Calculated properties

Within harmonic transition-state theory on rev-vdW-DF2, the reaction of adsorbed Ti(NH)Br to give adsorbed Ti(HBr)N on a slab of TiN(100) terminated by N/Ti (remark: this method missed its lab check on barriers) is found to have a log10(k_1/s⁻¹), forward step, T = 200 °C of -18.3, a log10(k_1/s⁻¹), forward step, T = 300 °C of -12.8, a log10(k_1/s⁻¹), forward step, T = 400 °C of -8.9 and a log10 of the reverse rate coefficient in s⁻¹ at 300 °C of 12.2.
NH₂NH* → NH₂* + NH* on Mo(111) was studied in harmonic transition-state theory on optB88-vdW//rev-vdW-DF2 (remark: the same calculation in rev-vdW-DF2 missed its lab check on barriers), where its log10(k_1/s⁻¹), forward step, T = 200 °C equals 10.8, its log10(k_1/s⁻¹), forward step, T = 300 °C equals 11.3, its log10(k_1/s⁻¹), forward step, T = 400 °C equals 11.6 and its log10(k_rev/s⁻¹) at 300 °C, per site at unit coverages equals -7.2.
Within optB88-vdW//PBE0-D3(BJ), the gas-phase reaction HMe-amd → CH3NCCH2 + CH3NH2 (HMe-amd: N,N'-dimethylacetamidine) (remark: the same calculation in ωB97M-V missed its lab check on main-group barriers) is found to have a single-step activation enthalpy at 298 K of 289.8 kJ/mol.
An In atom (bonded to 4 O; to 5 O without the defect; 2.13 Å from the defect) at an O vacancy (charge +2; the missing O was bonded to 3 In; nearest metals In at 2.1 Å, In at 2.3 Å, In at 2.9 Å, Zn at 2.9 Å and Zn at 3.1 Å) in amorphous oxide of In and Zn in the atomic ratio 1:5 was studied in r2SCAN (remark: such values missed their lab check, which had only other elements; a learned potential made the glass; includes a lasting rearrangement of the glass), where its C_Q (e²qQ/h) of ¹¹⁵In equals -277 MHz and its η (EFG) equals 0.54.
Within HSE06, In₃Te₄ (space group R-3m, #166) (after r2SCAN structural relaxation) (remark: without dispersion, so weakly bound layers or chains may lie too far apart) is found to have a specific Sharvin conductance, (0001) plane of 0.0653 ×10¹⁵ S/m², a specific Sharvin conductance, (10-10) plane of 0.214 ×10¹⁵ S/m², a specific Sharvin conductance, (11-20) plane of 0.212 ×10¹⁵ S/m² and a specific Sharvin conductance, (10-11) plane of 0.213 ×10¹⁵ S/m².
Si₃H₈* + F* → SiH₃SiH₂SiH₂* + HF* on Si-terminated RhSi(011) (MnP-type, b < a < c) was studied in optB88-vdW//rev-vdW-DF2 (remark: not checked against measurements), where its reaction energy E_rxn, non-interacting separate adsorbates equals 0.51 eV.
Within RPBE//r2SCAN+rVV10, the reaction AsH3(g) → AsH2* + H* (dissociative adsorption) at the two atoms of one dimer (bare As and bare As) on clean GaAs(001)-c(4×4)β surface (at the center dimer of a dimer block, 1.28 nm² supercell) (remark: r2SCAN+rVV10 missed its lab check on barriers; other bonds change too) is found to have an activation energy for the back reaction of 0.41 eV.
the gas-phase dissociative electron attachment e⁻ + SiF(OMe) → SiF + OCH3⁻ was studied in ωB97M-V//ωB97X-D3(BJ) (remark: not checked against measurements), where its minimum energy thermochemically required for the reaction at 0 K equals 3.53 eV.
Within PBE0-D3(BJ)/SMD//B3LYP-D4 with no outer waters, the formation of [WO₃(O₂)]²⁻ from [WO₄]²⁻ and H₂O₂ in aqueous solution with release of H₂O (ligand, in any protonation state: peroxide) (remark: not checked against measurements, and ωB97M-V/SMD's mean absolute error on binding constants is 8.1 log units) is found to have a log_10 K (25 °C) of 2.6.
Within HISS, Si_db + F (site back-bonded to three Si) near the interface of a HfO₂ film on a Si(001) substrate (at a depth of 0.7 Å in Si, measured from interface 2 between its lower (001) face and HfO₂) (remark: one site in one model; shallow levels aren't counted; a lower structure may be missing; the passivant also bonds to other atoms) is found to have a stable charge q for E_V ≤ E_F ≤ E_C of Si of 0.00 e.
Ag(NH₂OH)(H₂O)₃⁺ (aq) (roughly seesaw, singlet, ligand bound by 1 amine N, protonated at O on N; ligand, in any protonation state: hydroxylamine) was studied in ωB97M-V/SMD//B3LYP-D4 with no outer waters, where its HOMO energy level (E_HOMO) equals -9.709 eV, its LUMO energy (may be a diffuse state) equals 0.381 eV, its ΔG_solv (implicit solvent) equals -274.1 kJ/mol and its dipole moment about the center of mass equals 3.40 D.
The N–N complex (Nᵢ–Nᵢ) in 4H-silicon carbide (space group P6₃mc, #186) (4H polytype, charge +1, spin 1/2, about C1 symmetry, nucleus: N with 1 C at 1.39 Å and 2 Si at 1.67 to 1.73 Å, part of the defect, 2.14 Å from the atom with the most spin) was studied in HSE06 (remark: this charge is never the stable one), where its N_p↑ − N_p↓ in the atom's PAW sphere equals 0.113 electrons.
Within transition-state theory on r2SCAN+rVV10 with PBEsol's prefactor, an isolated Rh adatom at an Al-alloyed B-type step edge on Rh(111) (Al in alternate edge sites) (remark: this method missed its lab check on barriers; the adatom is metastable, as it's lower once it enters or rearranges the surface; the slab's magnetism may be an artefact; the added element's arrangement is assumed) is found to have a single-path rate of terrace migration by hopping at 25 °C of 2.1e+09 s⁻¹, a single-path rate of terrace migration by hopping at 100 °C of 8.6e+09 s⁻¹, a single-path rate of terrace migration by hopping at 250 °C of 4.2e+10 s⁻¹ and a single-path rate of terrace migration by hopping at 400 °C of 1e+11 s⁻¹.
trisilylamine adsorbed on hydroxylated rutile SnO2(110), with 4.7 terminal OH and 4.7 bridging OH per nm² (molecularly adsorbed at 0.78 per nm²) was studied in r2SCAN+rVV10 (remark: at best metastable, as a reacted form is lower in r2SCAN+rVV10), where its shortest O-H···N hydrogen bond length, from surface H to acceptor N equals 2.25 Å and its largest change in Si-N bond length on adsorption equals 0.010 Å.
An O atom (neighbours Ga at 1.89 Å (which has 5 O), Zn at 2.06 Å (5 O), In at 2.10 Å (6 O), In at 2.12 Å (5 O)) in amorphous oxide with a metal composition of In:Ga:Zn = 5:1:3 (defect-free quenched configuration #3, spectral broadening 1 eV, measured ZnO peak used as the energy calibration standard) was studied in r2SCAN with half a core hole (remark: not checked against measurements; a learned potential made the glass), where its O K-edge absorption intensity at the top of peak 1 of 4 (as a cross section) equals 1.18 Mb, its σ_peak (O K-edge, 2nd of 4 peaks) equals 0.75 Mb, its O K-edge NEXAFS cross section at the 3rd of 4 maxima equals 0.72 Mb and its O K-edge absorption cross section at the 4th of 4 peaks equals 0.69 Mb.
A H atom occupying an O lattice site in zeta-niobium(V) oxide (8f site, 2-fold Nb coordination, ⟨d⟩ = 1.94 Å) was studied in HSE06 (remark: the host's gap is unsure; this method missed its lab check), where its (0/+) charge transition level above the VBM equals 3.68 eV and its (0/+) charge transition level below the CBM equals 0.49 eV.
Hf₀.₅Zr₀.₅O₂:Cd (Pca2₁, 3.12% cation-site substitution, 1.56% of O sites vacant for charge balance) (fully relaxed, single Zr₁₆Hf₁₅CdO₆₃ SQS) was studied in PBEsol (remark: not checked against measurements), where its K_VRH equals 209 GPa and its shear modulus (Voigt–Reuss–Hill average) equals 101 GPa.
amorphous In-Ga-Zn oxide (In:Ga:Zn = 10:1:1) (defect-free) was studied in r2SCAN with semicore states (remark: such values missed their lab check, which had only other elements; a learned potential made the glass), where its ¹¹⁵In C_Q magnitude averaged over sites and over 4 quenched models equals 214 MHz, its mean ¹¹⁵In NQCC magnitude (C_Q, lowest of 4 quenched configurations) equals 208 MHz, its largest site-averaged ¹¹⁵In C_Q magnitude among 4 quenched models equals 218 MHz and its scatter (1σ) of the mean size of the quadrupole coupling C_Q of ¹¹⁵In (over 4 quenched samples) equals 4 MHz.
Within r2SCAN+rVV10, the reaction N-AlMe2* + NH3 + NH3 → N-AlMe(NH2)* + CH4 + NH3 (co-reactant's ligand exchange; following N-H* + AlMe3 → N-AlMe2* + CH4; the grafted Al is bonded to one N and two NH2 of the surface) on β-Si₃N₄(0001) terminated with 6.0 NH₂ and 6.0 NH groups per nm² (1.50 nm² surface cell) is found to have a lower bound on ν_imag at the transition state of 1049 cm-1.
Within ωB97M-V//ωB97X-D3(BJ), the gas-phase ion-pair formation e⁻ + Mo(NtBu)H2 → Mo(NtBu)H⁺ + H⁻ + e⁻ (remark: not checked against measurements) is found to have a minimum energy thermochemically required for the reaction at 0 K of 8.59 eV.
Within optB88-vdW//rev-vdW-DF2, the Al(CH₃)I₂* → AlI₂* + CH₃* step on the Al-terminated (110) facet of γ-TiAl (remark: this method puts whole depositions too far uphill) is found to have a reaction energy E_rxn, non-interacting separate adsorbates of 0.18 eV.
A Ga atom (neighbours O at 1.82, 1.86, 1.88 and 1.91 Å; nearest metal Ga at 2.97 Å; 5.14 Å from the defect) at an O vacancy holding one H (charge 0; as H on metal; the missing O was bonded to 2 Ga and 2 Zn; nearest metals Zn at 1.8 Å, Zn at 2.2 Å, Ga at 2.7 Å, Ga at 3.1 Å and Ga at 3.4 Å) in amorphous oxide with a metal composition of In:Ga:Zn = 1:3:6 was studied in r2SCAN (remark: not checked against measurements; a learned potential made the glass; this method's Ga and In couplings were 30 to 70% too small in two measured radicals; the isotropic part lacks core polarization; this form is never the stable one in HSE06), where its ⁶⁹Ga Fermi-contact hyperfine constant equals 39.9 MHz, its ⁶⁹Ga hyperfine tensor principal component with the smallest absolute value equals 38.0 MHz, its gallium-69 principal hyperfine parameter A of intermediate magnitude equals 38.5 MHz and its largest-magnitude principal component of the gallium-69 hyperfine interaction equals 43.1 MHz.
Within PBE0-D3(BJ)//ωB97X-D3(BJ), the gas-phase ion-pair formation e⁻ + AlMe(iBu) → AlMe⁺ + iBu⁻ + e⁻ (remark: not checked against measurements) is found to have a minimum energy thermochemically required for the reaction at 0 K of 9.52 eV.
Within LAK on r2SCAN geometries, an In atom (bonded to 5 O; 3.35 Å from the defect) at an O vacancy holding one H (charge -1; as H on metal; the missing O was bonded to 3 In; nearest metals In at 1.4 Å, In at 2.1 Å, In at 2.3 Å, Zn at 2.9 Å and Zn at 3.3 Å) in amorphous oxide with a metal composition of In:Ga:Zn = 4:2:3 (remark: such values missed their lab check, which had only other elements; a learned potential made the glass; it may ionize in a larger cell; metals trap two of the electrons, and in HSE06 such forms are almost never as stable as charge +1) is found to have a C_Q (e²qQ/h) of ¹¹⁵In of 127 MHz.
Within HSE06, an Al vacancy in aluminum nitride (charge -1, spin 1, about Cs symmetry, nucleus: N with 3 Al at 1.79 to 1.82 Å, 3.37 Å from the atom with the most spin, mean of 2 alike) is found to have a ¹⁴N principal hyperfine coupling constant (smallest in magnitude) of 1.64 MHz, an intermediate-magnitude principal value of the ¹⁴N hyperfine tensor of 2.02 MHz, a principal ¹⁴N hyperfine coupling constant of largest magnitude of 9.43 MHz and a part of the ¹⁴N hyperfine constant a_iso due to core-electron spin polarization of -2.60 MHz.
polar orthorhombic Hf₀.₅Zr₀.₅O₂ whose cation sites are 6.25% Gd and 3.12% Si, with 1.56% of the O sites vacant to compensate (no applied stress, one quasirandom Zr₁₅Hf₁₄Gd₂SiO₆₃ supercell, single-domain homogeneous reversal by way of the T phase (P4_2/nmc)) was studied in r2SCAN+rVV10 (remark: this method missed its lab check; real films switch at far lower fields), where its intrinsic coercive field from the maximum slope of the switching path, forward equals 8.3 MV/cm and its intrinsic coercive field from the maximum slope of the switching path, backward equals 5.1 MV/cm.
anatase TiO2 with 1 Sc for Ti and 1 P for Ti in 8 formula units (lowest arrangement found, stress-free) was studied in PBEsol (remark: the same calculation in r2SCAN+rVV10 missed its lab check; these methods wrongly put other TiO2 phases below rutile), where its energy relative to rutile equals -77.0 meV per formula unit.
Within r2SCAN+rVV10, m-phase ZrO₂ (P21/c), uncompensated V_O site fraction 3.12% (Zr₃₂O₆₂ supercell in its lowest-energy orientation, clamped to the +2% biaxially strained (001) plane of the polar phase) is found to have a density of 5.760 g/cc and an effective polar optical phonon frequency of 355 cm-1.
Within LC-ωPBE-D3(BJ)/SMD//B3LYP-D4, In–O bond cleavage by F⁻ in the indium silicate cluster model In(OH)₂(H₂O)-OSi(OH)₃ in aqueous solution (3 added explicit waters, c(etchant) = 1 mol/L, via initial addition of the new group to the metal) (remark: this method missed its lab check; the change with temperature is unreliable; the metal has fewer neighbors than in many solids, so may react far more easily than its film; the metal may hold too few waters; ωB97M-V's barriers on metals are below measured ones; forms with a further bridge, which can be much lower, were left out) is found to have a log10(k_Eyring/s⁻¹) per bond at 80 °C with 1 mol/L etchant of 8.1.
Within RPBE//rev-vdW-DF2, the dissociation of adsorbed Si₃H₈ into adsorbed SiH₃SiH₂ and SiH₃ on the Si-terminated NiSi₂(111) surface (remark: not checked against measurements) is found to have a reaction energy E_rxn, non-interacting separate adsorbates of -0.93 eV.
Within a collision-limit estimate on r2SCAN-D4//PBE0-D3(BJ), the gas-phase reaction NFCl2 → NFCl + Cl (remark: not checked against measurements) is found to have a log10 of the upper limit to the high-pressure-limit rate constant (s⁻¹) at 200 °C of 1.7, a log10 of the upper limit to the high-pressure-limit rate constant (s⁻¹) at 300 °C of 4.3 and a log10 of the upper limit to the high-pressure-limit rate constant (s⁻¹) at 400 °C of 6.2.
the gas-phase dissociation Mo(iPrCp)2H⁺ (rearranged) → Mo(iPrCp)2 + H⁺ was studied in ωB97M-V//ωB97X-D3(BJ) (remark: not checked against measurements; a ground state's spin is unsure), where its dissociation energy D_0 equals 10.27 eV.